β-Si3N4, defect pair of Ge replacing Si and C replacing Si, charge +1, spin 1/2, about C1 symmetry, nucleus: C with 3 N at 1.38 to 1.40 Å, part of the defect, 2.55 Å from the atom with the most spin by r2SCAN on HSE06 geometries → local spin population from Voronoi analysis -0.001 electrons